compound & system & functional & remark & defect level (+5/+4) above E_V of a-In2O3 [eV] \\
\hline
near-interface O vacancy with 2 N substituted for 2 O beside it, for amorphous HfO2 on amorphous In2O3 & z = 1.0 Å into amorphous HfO2, with z = 0 at interface 1 & HISS & one site in one model; one charge is only metastable; involves a charge at which two N have bonded as N2 or its anion; the defect moves or rebonds away from this site; a nearby site is lower; a lower state of another sort isn't counted; includes a wider rearrangement of the stack; an unsure charge correction; its depth differs with its charge; the same calculation in HSE06 missed its lab check & 5.04 \\